Computed values

DD-r²SCAN gives a Na–Pt defect pair (Na_{i}–Pt_{Si}) in diamond cubic Si (Fd-3m) (charge-state-specific ground-state geometry) (remark: the spin is unsure) a V_rel (q = +1, EF = VBM) of 12.8 Å^3, an Ω_rel for q = +1 with EF at the conduction-band minimum of 10.1 Å^3, a minimum dE_f/dε over defect orientations for biaxial tensile strain in the (001) plane, q = +1, EF at the VBM of -176 meV/%, a largest (most positive) strain derivative of the formation energy among defect orientations, (001) biaxial tension, charge state +1, Fermi level at the valence band maximum of 30 meV/%, a lowest slope of formation energy vs. tensile strain among defect orientations, uniaxial stress along [110], charge +1, Fermi level at the valence band maximum of -118 meV/% and a maximum strain derivative of the defect formation energy over orientations, uniaxial tension along [110], charge state +1, Fermi level at the VBM of 14 meV/%.
r²SCAN + T-matrix and Boltzmann transport gives substitutional C on the O site in wurtzite ZnO (P6_3mc) (orientationally averaged, 1×10²⁰ cm⁻³ defects in the +4 charge state, C displaced on relaxation into an interstitial–vacancy-like pair, without phonon–carrier scattering) (remark: this method missed its lab check on dopants that give free carriers; the defect's scattering is probably a little low; rough, as an atom is too loosely held to be harmonic) a LTC at 300 K with a 20 nm boundary MFP of 6.73 W/(m K), a LTC at 300 K with a 100 nm boundary MFP of 9.55 W/(m K) and a LTC at 300 K with a 1000 nm boundary MFP of 11.4 W/(m K).
r²SCAN + one-dimensional multiphonon theory with HSE06 coupling gives vanadium (V, which isn't a vacancy) on Al's site in rhombohedral LaAlO3 (R-3c) (net spin 1 μB at charge +1 and 2 μB at charge 0) (remark: the carrier changes its orbital on the way; from an extrapolated curve; other routes probably dominate; depends on where the coupling is taken; such values missed their lab check badly, and real capture can be far faster) an electron capture cross section by direct multiphonon emission at 300 K for the defect in charge state +1 of 2.2e-18 cm².
r2SCAN meta-GGA predicts that a Ge vacancy near the interface of pseudomorphic Si on Si0.75Ge0.25(001) (7.5 Å from interface 1 on the Si0.75Ge0.25 side, at a site with 2 Ge and 2 Si nearest neighbours) (remark: one site in one model; one charge is only metastable; includes a wider rearrangement of the stack; the same calculation in HSE06 missed its lab check) has an ε(+2/+1) − E_VBM, Si0.75Ge0.25 of -0.19 eV and an ε(+1/0) − E_VBM, Si0.75Ge0.25 of -0.03 eV.
r2SCAN meta-GGA gives a Zn atom (bonded to 5 O; 2.94 Å from the defect) at an O vacancy holding two H (charge +2; as one H on metal and a hydroxyl; the missing O was bonded to 4 Zn; nearest metals Zn at 1.8 Å, Zn at 1.9 Å, Zn at 2.1 Å, Zn at 2.4 Å and Zn at 3.4 Å) in amorphous oxide of Ga and Zn in the atomic ratio 1:2 (remark: such values missed their lab check; a learned potential made the glass) a C_Q(⁶⁷Zn) of 13.1 MHz and an EFG tensor asymmetry of 0.46.
LC-ωPBE-D3(BJ)/SMD//B3LYP-D4 with no outer waters predicts that the aqueous conversion of [La(HSO4)(H2O)7]²⁺ (square antiprismatic, singlet, ligand bound by 1 sulfuryl O, protonated at sulfuryl O) to [La(HSO4)(H2O)8]²⁺ (capped square antiprismatic, singlet, ligand bound by 1 sulfuryl OH, protonated at coordinated sulfuryl O) (balanced by liquid water; ligand, in any protonation state: sulfate) (remark: not checked against measurements) has a standard Gibbs free energy change at 25 °C of 24.9 kJ/mol.
r²SCAN with HSE06 band edges gives the Pd interstitial in ordered Hf0.5Zr0.5O2 (P2_1) (alloy with ordered site occupancies) (remark: a further charge may be stable; a lower state may be missing) a maximum stable charge state of 4 e and a lowest thermodynamically stable charge state of -4 e.
RPBE//rev-vdW-DF2 gives the reaction Ni(Me-amd)2(g) + 7 CH3CH(CH3)OH(g) → Ni(s) + 7 CH3C(CH3)O(g) + 2 N2(g) + 8 CH4(g) (Me-amd: N,N'-dimethylacetamidinate) (remark: this method missed its lab check, putting depositions too far uphill) a ΔE_elec of reaction of -4.75 eV, a free energy of reaction, ΔGr, at 200 °C and a partial pressure of 1 bar for each gas of -12.35 eV, a free energy of reaction, ΔGr, at 300 °C and a partial pressure of 1 bar for each gas of -13.71 eV and a free energy of reaction, ΔGr, at 400 °C and a partial pressure of 1 bar for each gas of -15.06 eV.
r²SCAN+rVV10 predicts that Hf(MeCp)2Me(OMe) adsorbed on bare Ru(0001) (non-dissociative adsorption, θ = 0.63 nm⁻²) (remark: partly dissociated, with a bond stretched by over 18%; at best metastable, as a reacted form is lower in r2SCAN+rVV10) has a surface deformation energy of 0.41 eV, an adsorbate contribution to the deformation energy of 4.37 eV, an interaction energy between the distorted adsorbate and distorted surface of -7.12 eV and a non-local van der Waals contribution to the adsorption energy of -1.53 eV.
r2SCAN meta-GGA predicts that an Ag atom inserted into amorphous Al3O3N (charge state 0, averaged over the lowest-energy site in each cell) (remark: not checked against measurements; a learned potential made the glass) has a dissolution energy relative to bulk Ag of 2.96 eV and a dissolution energy with respect to a free Ag atom of 0.09 eV.
r²SCAN-D4//ωB97X-D3(BJ) gives the gas-phase dissociative ionization e⁻ + Hf(SiCl3)(NMe2)3 → Hf(SiCl3)(NMe2)2⁺ (rearranged) + NMe2 + 2 e⁻ (remark: not checked against measurements) a thermochemical threshold Eth(0 K) of 9.29 eV.
B3LYP-D4/C-PCM gives the first intermediate of Si-N bond cleavage by HF2⁻ in the silicon nitride cluster model SiF3-NHSiH3 in aqueous solution (6 further explicit waters, etchant at 1 mol/L, associative path; at this point: adduct) a length of the Si–N bond to the leaving group of 1.726 angstrom, an interatomic distance between Si and O in the new bond of 1.731 angstrom and an angle between the newly bound group and the leaving group at the reaction center of 124 °.
r2SCAN meta-GGA predicts that substitutional Al on the Y site in cubic Y2O3 (charge +2, C2 symmetry, local vibrational mode: the 2nd highest of 2, mainly a stretch of O-Al) (remark: its lab check passed, but had no case like this; may lie within the host's longitudinal optical band) has a change in harmonic vibrational frequency on ¹⁸O labelling of one ¹⁶O lying 1.82 Å from the Al of the defect of -17.3 cm^-1.
LAK on r²SCAN geometries predicts that GaAlAs2 (P-4m2) with Te on 6.25% of the As sites (1.4×10²¹ cm⁻³) (ordered alloy, periodic array of neutral dopants, at the undoped r2SCAN lattice, no spin-orbit coupling) (remark: not checked against measurements) has a height of the Fermi level above the conduction band bottom for rigid-band doping of the pure crystal to the same free-electron density of 0.498 eV and a Fermi-level DOS of the undoped crystal in the rigid-band approximation (RBA) at the same electron density n of 7.5e+21 per eV per cm³.
r2SCAN meta-GGA predicts that an In atom (bonded to 5 O; 3.72 Å from the defect) at an O vacancy holding one H (charge +1; as H on metal; the missing O was bonded to 3 Ga; nearest metals Ga at 2.0 Å, Ga at 2.1 Å, Ga at 2.2 Å, In at 3.5 Å and In at 3.7 Å) in amorphous oxide of In and Ga in the atomic ratio 1:5 (remark: not checked against measurements; a learned potential made the glass; without the cell's charged background, about 0.2 eV higher per unit of positive charge; with the core hole its sign may differ) has an initial-state In 1s core-level binding energy shift relative to the In average in the defect-free film of 0.17 eV and an initial-state contribution to the In 1s binding energy shift, referenced to the same atom with no defect present of 0.01 eV.
HISS + one-dimensional multiphonon theory with HSE06 coupling predicts that C on O's site in monoclinic ZrO2 (P21/c) (on the O site with 4 Zr neighbours at a mean 2.21 Å, net spin 1 μB at charge +1 and 0 μB at charge 0, in a metastable form at charge +1) (remark: one charge is never the lowest (negative U); other routes probably dominate; depends on where the coupling is taken; such values missed their lab check badly, and real capture can be far faster) has an electron capture cross section by direct multiphonon emission at 300 K for the defect in charge state +1 of 1.8e-17 cm².
DD-PBE0 on HSE06 geometries predicts that a Zr–In defect pair (Zr_{Hf}–In_{Hf}) in monoclinic HfO2 (charge 0, spin 1/2, about C1 symmetry, nucleus: O with 3 Hf at 2.16 to 2.25 Å and 1 In at 2.21 Å, 2.62 Å from the atom with the most spin) has an isotropic ¹⁷O hyperfine constant A_iso of -1.22 MHz, a ¹⁷O dipolar hyperfine coupling T (A∥ = a_iso + 2T) of -4.00 MHz, a quadrupolar coupling constant χ of oxygen-17 of -1.25 MHz and a spin density integrated over the atom's Voronoi cell of 0.021 electrons.
HSE06-D3(BJ)//r²SCAN+rVV10 gives the reaction Hf(hfac)2* + F* + Hhfac(g) → Hf(hfac)3* + HF(g) at a top Hf atom (originally bonded to 6 F) on HfF4(-111) (1.78 nm² cell) (remark: not checked against measurements; a state may be metastable) a reaction energy ΔE for taking up the ligand of 0.67 eV.
r2SCAN meta-GGA predicts that an O atom (bonded to 2 Ga and 1 Zn; 3.71 Å from the defect) at interstitial H (charge -1; as H on metal; nearest metals Zn at 1.6 Å, In at 1.9 Å, Zn at 2.5 Å, Ga at 3.5 Å and Ga at 3.5 Å) in a-InGaZnO4 (remark: such values missed their lab check; a learned potential made the glass; usually not the lowest form at this charge) has a NQCC C_Q for ¹⁷O of -4.40 MHz and an EFG tensor asymmetry of 0.83.
r²SCAN+rVV10//rev-vdW-DF2 predicts that the reaction CHCHCCHC* → CHCHCCH* + C* on Al-terminated NiAl(100) (remark: the same calculation in rev-vdW-DF2 missed its lab check) has an intrinsic activation energy of the surface step, from the adsorbed reactant of 1.23 eV.
r2SCAN meta-GGA predicts that P in the Cu (fcc) Σ27 (115)[1-10] symmetric tilt grain boundary (Cu-site substitution, solute areal density 3.01 nm⁻²) (remark: may depend on the cell's size) has a nearest-neighbor P-Cu distance (shortest) of 2.40 angstrom, a minimum P-P internuclear distance of 2.53 angstrom, a net atomic charge of the P solute from Bader analysis of -0.43 e and an expansion normal to the boundary relative to the clean boundary of 0.00 angstrom.
r²SCAN+rVV10 gives the reaction AlCH3(g) → AlCH3* (adsorption of a growth species) on clean InN(000-1)-2×2 with In adatoms (1.30 nm² cell) (remark: not checked against measurements; a bond of the slab itself opens) an adsorption energy E(surface + adsorbate) − E(surface) − E(free adsorbate) of -5.99 eV.
RPBE//r²SCAN+rVV10 predicts that the reaction Ge(acac)2* + Hacac(g) → Ge(acac)3* + H* (on O) at a top Ge atom (originally bonded to 5 O) on clean GeO2(110) (rutile) (1.43 nm² supercell) (remark: not checked against measurements; a state may be metastable; crowded by its periodic images; sensitive to the slab's thickness) has a reaction energy ΔE for taking up the ligand of -0.05 eV.
rev-vdW-DF2 with spin-orbit coupling predicts that a GaSe-type Ga2SSe homobilayer with S-terminated inner faces and Se-terminated outer faces in AbbA CbbC stacking, Ga pairs in the middle of each layer (atomic planes listed from the bottom, A/B/C for anions and a/b/c for cations) (remark: not checked against measurements) has a valence band edge Ev relative to the upper vacuum level (at fractional position 0.14 along the line from Γ to K) of -5.737 eV, a wavefunction weight on layer 1 from the bottom at the valence band edge Ev of 50 %, a wavefunction weight on layer 2 from the bottom at the valence band edge Ev of 50 %, an E_CBM(Γ) − E_vac (top side) of -4.121 eV, a fraction of the CBM probability density in layer 1 from the bottom of 50 % and a fraction of the CBM probability density in layer 2 from the bottom of 50 %.